Zr2AgIn (space group #25) by DFT-r2SCAN → λep 0.470, electron mean free path at 300 K 3.397 nm
HfNbTi2N2 (space group #6) by DFT-r2SCAN → λep 0.459, electron mean free path at 300 K 3.900 nm
V3P (space group #223) by DFT-r2SCAN → λep 0.329, electron mean free path at 300 K 4.820 nm
La2Ag3Al (space group #8) by DFT-r2SCAN → λep 0.501, electron mean free path at 300 K 3.720 nm
ZrTi3C4 (space group #65) by DFT-PBEsol → λep 0.212, electron mean free path at 300 K 18.21 nm
MoPt (space group #11) by DFT-PBEsol → λep 0.743, electron mean free path at 300 K 3.422 nm
GaAlNAs (space group P2221), +2% biaxial strain in the (010) plane, other dimensions held by DFT-PBEsol (remark: doubtful) → λep 0.257, electron mean free path at 300 K 10.89 nm
ZrCuPdAl (space group #216) by DFT-r2SCAN → λep 0.539, electron mean free path at 300 K 4.505 nm
IrO2 (space group P42/mnm), +2% uniaxial strain along [110], other dimensions held by DFT-r2SCAN → λep 0.171, electron mean free path at 300 K 14.31 nm
Au3Cu (space group #65) by DFT-PBEsol → λep 0.199, electron mean free path at 300 K 28.05 nm
CoGe2 (space group #58) by DFT-PBEsol → λep 0.494, electron mean free path at 300 K 4.023 nm
Ru2IrNi (space group #25) by DFT-r2SCAN → λep 0.550, electron mean free path at 300 K 3.723 nm
ZnGe (space group #12) by DFT-r2SCAN (remark: doubtful: it relaxed to a cell whose proportions differ from the given one's by over 8%) → λep 0.432, electron mean free path at 300 K 11.12 nm
MgRuRhSi (space group #216) by DFT-r2SCAN → λep 0.134, electron mean free path at 300 K 32.84 nm
ScTa5 (space group #65), with the lattice vectors of ScMo5 by DFT-r2SCAN → λep 1.729, electron mean free path at 300 K 1.525 nm
TaWCN (space group #25) by DFT-PBEsol (remark: doubtful) → λep 0.093, electron mean free path at 300 K 36.16 nm
Al2NP (space group P-4m2), -2.4% uniaxial strain along [100] by DFT-PBEsol (remark: doubtful) → λep 0.279
HfTiGe2Si2 (space group #5) by DFT-r2SCAN → λep 0.362, electron mean free path at 300 K 10.32 nm
CaScZn4 (space group #216), with the lattice vectors of CaYZn4 by DFT-r2SCAN → λep 0.428, electron mean free path at 300 K 6.094 nm
CaRhAg (space group #74) by DFT-r2SCAN → λep 0.574, electron mean free path at 300 K 4.638 nm
CoNi3Si8 (space group #221), uniaxial strain ∥ [110]: -2.25% by DFT-r2SCAN → λep 0.157, electron mean free path at 300 K 30.87 nm
B2 RuAl, -1% equibiaxial strain in (110) by DFT-r2SCAN → λep 0.376, electron mean free path at 300 K 9.166 nm
PdCoO2 delafossite, applied [11-20]–[1-100] shear of +1.2% by DFT-PBEsol → λep 0.053, electron mean free path at 300 K 48.07 nm
ScPdSn (space group F-43m) by DFT-r2SCAN → λep 0.474, electron mean free path at 300 K 4.529 nm